DFT results

TaCo2Ni in I-4m2, (100) surface, 5.4 Å film; HSE06 hybrid DFT (remark: doubtful: it includes the strain energy of another functional's geometry); surface energy: 2.52 J/m2
TaRuCo2 in I4/mmm, (100) surface plane, 9.2 Å thick film; DFT-LDA; density of states within about 0.2 eV of the Fermi level: 1.280 states/eV per atom
CaNiIn4 in Cmcm, (110) surface plane, 8.5 Å thick film; r2SCAN meta-GGA; mean distance to the nearest neighbour: 2.733 Å; distance between the film's outermost nuclei: 7.816 Å; shortest distance between two atoms: 2.542 Å
InGaP2 in P-4m2, Al substituting for Ga (site 3 of 3), 1 in 8; r2SCAN meta-GGA; lattice constant a: 4.005 Å; lattice constant c: 22.86 Å; mean distance from the doped site to its 4 nearest neighbours: 2.397 Å; change in volume per atom: 0.084 %